First-principles data

adsorbed Co monomer on a pseudomorphic Pt double layer on Ru(0001) / r²SCAN+rVV10 (remark: this method missed its lab check on metal adatoms; the adatom is metastable, as it's lower once it enters or rearranges the surface; the added element's arrangement is assumed) / ΔE_ads from the free atom (negative = exothermic) -4.069 eV
adsorbed Mg monomer on TiN(111) with a full NH overlayer that continues the N sublattice / r²SCAN+rVV10 (remark: this method missed its lab check on metal adatoms; an idealized termination) / ΔE_ads from the free atom (negative = exothermic) -1.668 eV
adsorbed Mo monomer on Al(111) stretched biaxially by 3% / r²SCAN+rVV10 (remark: this method missed its lab check on metal adatoms; functionals disagree on its spin) / ΔE_ads from the free atom (negative = exothermic) -2.879 eV
H_1 on W(100) / r²SCAN+rVV10 (remark: not checked against measurements; the program warned about an electronic state; the slab's magnetism may be an artefact) / ΔE_ads from the free atom (negative = exothermic) -3.364 eV
W/Cu(110) (single adatom, 1.5% biaxial compression) / r²SCAN+rVV10 (remark: this method missed its lab check on metal adatoms; the adatom is metastable, as it's lower once it enters or rearranges the surface; the adatom is partly embedded, or the surface buckles under it) / ΔE_ads from the free atom (negative = exothermic) -4.214 eV
Cr_1 on Rh(100) / r²SCAN+rVV10 (remark: this method missed its lab check on metal adatoms; the program warned about an electronic state; functionals disagree on its spin) / ΔE_ads from the free atom (negative = exothermic) -3.682 eV
one yttrium atom adsorbed on the bare (001) face of β-phase Mo2N / RPBE (remark: the same calculation in r2SCAN+rVV10 missed its lab check on metal adatoms) / ΔE_ads from the free atom (negative = exothermic) -3.847 eV
single Ru adatom supported on a MoSe2 monolayer sheet / r²SCAN+rVV10 (remark: this method missed its lab check on metal adatoms) / ΔE_ads from the free atom (negative = exothermic) -2.456 eV